DFT results

| Compound | Symmetry | Case | Method | Remark | Isotropic ²⁷Al hyperfine coupling a [MHz] | Axial ²⁷Al hyperfine coupling b (A∥ = a + 2b) [MHz] |
|---|---|---|---|---|---|---|
| α-Al₂O₃ | - | silver-for-aluminum substitution (Ag_Al), charge 0, spin 1, about C3 symmetry, nucleus: Al with 6 O at 1.85 to 1.97 Å, 2.84 Å from the atom with the most spin, mean of 3 alike | hybrid DFT (HSE06) | the isotropic part lacks core polarization | -4.47 | 0.47 |
| wurtzite AlN | P63mc | Ti on Al's site, charge 0, spin 1/2, about Cs symmetry, nucleus: Al with 4 N at 1.88 to 1.90 Å, 3.03 Å from the atom with the most spin, mean of 2 alike | hybrid DFT (HSE06) | the isotropic part lacks core polarization | 16.3 | 0.82 |